Simulation summary

With optB88-vdW on rev-vdW-DF2 geometries, we obtain for an ordered monolayer of the phosphonic acid C8H19O3P (R-PO(OH)2 → RPO3* + H2, R = octyl) on uncoated RuAl(110) substrate (2-molecule cell, 3.19 molecules/nm²) (remark: not checked against measurements; r2SCAN+rVV10's magnetism here may be an artefact; noisy by about 0.05 eV) a WF of the uncoated surface of 4.92 eV.